We ran r²SCAN on CuNi3V4O14 [P1] and found that its mean distance from Ni to its 4 nearest neighbours is 1.970 Å.
We ran r²SCAN on CrNi3Mo4B4 [Aem2] and found that its mean distance from Ni to its 4 nearest neighbours is 2.190 Å.
When Ni5PdGe3 [Amm2] is calculated with r²SCAN, the mean distance from Ni to its 4 nearest neighbours is 2.441 Å.
When Hf2Nb2CoNiGe4 [Cm] is calculated with r²SCAN, the mean distance from Ni to its 4 nearest neighbours is 2.335 Å and the mean distance from Co to its 4 nearest neighbours is 2.323 Å.